Computed values

compound  space group  system  method  remark  result
Ba4Ta2O9  P63/m  Na substituting for Ba (site 2 of 3), 1 in 8  DFT (r2SCAN)  doubtful  net spin magnetic moment per cell 1 Bohr magnetons; maximum local spin moment 0.106 Bohr magnetons
tetragonal Zn2Ga  I4/mmm  In_Ga, 1 out of 9  r²SCAN+SOC  -  density of states N(E) averaged over approximately E_F ± 0.4 eV 0.236 states/eV per atom